Computed values

compound  space group  theory  average Tl-site bond length (7 nearest neighbors) [Å]
S3SiTl2  #12  hybrid DFT (HSE06)  3.429